First-principles data

1. triclinic In₂AlBSb₄ (space group P1, #1), neutral In_Al, supercell size: 32 atoms: HSE06 density of states N(E) averaged over approximately EF ± 0.4 eV 0.038 states/eV per atom
2. trigonal AgCu₈In₃ (space group P3m1, #156), neutral Vac_Cu (site 4 of 4), supercell size: 36 atoms: HSE03 density of states N(E) averaged over approximately EF ± 0.4 eV 0.274 states/eV per atom
3. orthorhombic Ba₂YPd₃Sb₄ (space group C222, #21), Pb_Sb (site 2 of 3), 1 out of 12: HSE06 density of states N(E) averaged over approximately EF ± 0.4 eV 0.329 states/eV per atom
4. monoclinic Cu₈In₃Sn (space group Cm, #8), neutral Vac_Cu (site 4 of 4), supercell size: 36 atoms: HSE06 density of states N(E) averaged over approximately EF ± 0.4 eV 0.187 states/eV per atom
5. orthorhombic Ta₃B₄ (space group Immm, #71), vanadium atom occupying a Ta lattice site (12-fold site), 1 out of 15: r2SCAN density of states N(E) averaged over approximately EF ± 0.4 eV 0.278 states/eV per atom
6. paolovite (Pd₂Sn), Bi_Sn, 1 out of 8: LDA density of states N(E) averaged over approximately EF ± 0.4 eV 0.392 states/eV per atom
7. Zr2Si (space group I4/mcm), Li substituting for Zr, 1 in 16: HSEsol density of states N(E) averaged over approximately EF ± 0.4 eV 0.492 states/eV per atom
8. hexagonal LaScMn₆Rh₆P₈ (space group P6̄m2, #187): OFR2 density of states N(E) averaged over approximately EF ± 0.4 eV 0.581 states/eV per atom, degree of spin polarisation around EF -17.46 %, maximum spin magnetic moment on a single atom 1.580 μ_B
9. hexagonal LaRh₃Ga₂ (space group P6/mmm, #191), Hg_Ga, 8.33% Hg doping: WC density of states N(E) averaged over approximately EF ± 0.4 eV 0.524 states/eV per atom
10. orthorhombic Mn₂CoAl₂B₂ (space group Cmmm, #65), Ni_Co, 1 out of 5: HISS density of states N(E) averaged over approximately EF ± 0.4 eV 0.203 states/eV per atom, degree of spin polarisation around EF -21.16 %, net spin magnetisation per cell 13.64 μ_B, maximum spin magnetic moment on a single atom 1.219 μ_B
11. monoclinic Hf₄Zr₂CN₅ (space group C2/m, #12), P_N (site 2 of 3), 1 out of 15: PBEsol density of states N(E) averaged over approximately EF ± 0.4 eV 0.294 states/eV per atom
12. tetragonal BaMgPt₂Al (space group I4̄m2, #119): mBEEF density of states N(E) averaged over approximately EF ± 0.4 eV 0.435 states/eV per atom
13. tetragonal Zr₄CoPt (space group P4/mcc, #124): r2SCAN density of states N(E) averaged over approximately EF ± 0.4 eV 1.092 states/eV per atom
14. tetragonal Mn₅NiS₈ (space group I4̄m2, #119), Zn_Mn (4-fold site), 1 out of 10: HSE06 density of states N(E) averaged over approximately EF ± 0.4 eV 0.263 states/eV per atom, degree of spin polarisation around EF 98.12 %, net spin magnetisation per cell 23 μ_B, maximum spin magnetic moment on a single atom 3.921 μ_B
15. tetragonal In₂PAs (space group P4/mmm, #123), Ge_As, 1 out of 8: r2SCAN+SOC density of states N(E) averaged over approximately EF ± 0.4 eV 0.477 states/eV per atom
16. MoSe3 (space group Cmcm): HSE06 density of states N(E) averaged over approximately EF ± 0.4 eV 0.385 states/eV per atom
17. monoclinic VSn₃S₆Se₂ (space group P2/m, #10), Pb_Sn (site 2 of 3), 1 out of 6: r2SCAN density of states N(E) averaged over approximately EF ± 0.4 eV 0.321 states/eV per atom, degree of spin polarisation around EF 46.43 %, net spin magnetisation per cell 1.819 μ_B, maximum spin magnetic moment on a single atom 1.135 μ_B
18. HfZrCS (space group P-6m2), Se substituting for S (next to 6 Hf), 1 in 8: HSE06 density of states N(E) averaged over approximately EF ± 0.4 eV 0.174 states/eV per atom
19. tetragonal DyNi₂Ge₂ (space group I4/mmm, #139), Si_Ge, 25% Si doping: PBEsol density of states N(E) averaged over approximately EF ± 0.4 eV 1.551 states/eV per atom, degree of spin polarisation around EF -56.73 %, net spin magnetisation per cell 9.711 μ_B, maximum spin magnetic moment on a single atom 4.757 μ_B
20. monoclinic Ga₃Al₅N₇As (space group Cm, #8), Sn_Ga (site 1 of 3), 1 out of 6: AM05 density of states N(E) averaged over approximately EF ± 0.4 eV 0.076 states/eV per atom
21. triclinic Y₆BiP₂Te₃ (space group P1̄, #2), Zr_Y (next to 1 Bi, 2 P and 3 Te), 1 out of 18: PBEsol density of states N(E) averaged over approximately EF ± 0.4 eV 0.335 states/eV per atom
22. hexagonal La₂Rh₃Ge (space group P6₃/mmc, #194), Al_Ge, 1 out of 6: HSEsol density of states N(E) averaged over approximately EF ± 0.4 eV 0.469 states/eV per atom
23. NbRh5Si (space group P4/mmm), Au substituting for Rh (11-fold site), 1 in 20: HSE06 density of states N(E) averaged over approximately EF ± 0.4 eV 0.508 states/eV per atom
24. tetragonal TiNb₂Ga₄ (space group I4/mmm, #139), neutral Vac_Ti, supercell size: 28 atoms: HSE06 density of states N(E) averaged over approximately EF ± 0.4 eV 0.335 states/eV per atom